First-principles data

NbW2Mo8 (space group C2/m) (-1.2% biaxial strain in the (001) plane) was studied in MACE-MPA-0 (machine-learned potential), where its volume equals 16 Å³/atom.